compound, system, method, remark, result
C on O's site with added H near the interface of amorphous SiO2 on amorphous InGaZnO4, 1.7 Å into the amorphous InGaZnO4 from interface 1, HSE06, one site in one model; one charge is only metastable; the passivant doesn't stay bonded at the defect; includes a wider rearrangement of the stack; this method missed its lab check, transition level above valence band of amorphous InGaZnO4 (+3/+2) 3.22 eV
F_i near the a-Al₂O₃/a-InGaZnO₄ interface, "0.2 Å into the amorphous Al2O3 from interface 1, bonded to 2 Al at charge +1, bonded to 3 Al at charge -1", r2SCAN, one site in one model; one charge is only metastable; the glass itself may hold the carrier; includes a wider rearrangement of the stack; the same calculation in HSE06 missed its lab check, transition level above valence band of amorphous InGaZnO4 (0/-1) 0.09 eV